Simulation summary

formula & case & functional & remark & highest temperature of the ALD window, scanned from 50 to 400 °C [°C] \\
\hline
thermal ALD of Ru on Ru(0001) using RuOF4 and CH3OH & doses: 10 Pa for 2 s then 100 Pa for 10 s, with 5 s purges & a mean-field microkinetic model on r²SCAN+rVV10//rev-vdW-DF2 (worse than guessing on published processes) & this model missed its lab check; near this end, may be a numerical spike; near this end, the outcome rests on a by-product's vapour pressure, which is very unsure; near this end, a gap in growth may be false, as a full layer can jam in the model & 200 \\
thermal ALD of Rh on Rh(111) from Rh(C2H4)2Cp, then NH3 & doses: 10 Pa for 2 s then 100 Pa for 10 s, with 5 s purges & a mean-field microkinetic model on r²SCAN+rVV10//rev-vdW-DF2 (worse than guessing on published processes) & this model missed its lab check; the model has no sink for the precursor's carbon, so any that stays limits growth; no sign that the precursor is stable; the slab's lower magnetic state isn't used & 400 \\